DFT results

Mg3N2 (space group P6_3/mmc) (+2% biaxial strain in the (0001) plane) was studied in r²SCAN (remark: without LO-TO splitting), where its maximum zone-center phonon frequency (no LO-TO splitting) equals 715 cm-1.